First-principles data

Within PBEsol, NaBHfO4 [I-4] is found to have a Debye temperature (elastic) of 338.9 K. Within PET-MAD-S 1.6+D3(BJ) (machine-learned potential), Ga4AlAs5 [R3m] is found to have a Debye temperature (elastic) of 333.8 K. ilmenite-type CaPbO3 was studied in HSE06, where its Debye temperature (elastic) equals 372.3 K. Within PET-OMat-S (machine-learned potential), TaMoAu [Cmmm] is found to have a Debye temperature (elastic) of 254.9 K. Pt5Al [Cmmm] was studied in PBEsol, where its Debye temperature (elastic) equals 292.8 K. Within r²SCAN, Ac4N2Se2O [Cm] is found to have a Debye temperature (elastic) of 193.2 K. La2TaNb3Rh4 [C222] was studied in PBEsol, where its Debye temperature (elastic) equals 273.3 K. YMoO4 [C2/c] was studied in MACE-MPA-0 (machine-learned potential), where its Debye temperature (elastic) equals 461.9 K. Sc2PbSb [R-3m] was studied in HSE06, where its Debye temperature (elastic) equals 216.6 K. Within MACE-MPA-0 (machine-learned potential), AgTlTe [P4/nmm] is found to have a Debye temperature (elastic) of 80.82 K. Y4Te3Se4 [C2/m] was studied in PBEsol, where its Debye temperature (elastic) equals 229.6 K. Within r²SCAN, Mg2SrO3 [P-3m1] is found to have a Debye temperature (elastic) of 622.8 K. herzenbergite (SnS) (at 4.5 GPa) was studied in r²SCAN, where its Debye temperature (elastic) equals 273.3 K. Measurements on SnS (orthorhombic, Pnma) at ambient pressure find a Debye temperature of 270 K (80 K). Within PBEsol, Y2NiZn [P4/mmm] is found to have a Debye temperature (elastic) of 294.3 K. Na2YInO4 [P2/m] was studied in vdW-DF2, where its Debye temperature (elastic) equals 449.3 K. Within HSE06, W2IrCo [I4/mmm] is found to have a Debye temperature (elastic) of 431.3 K.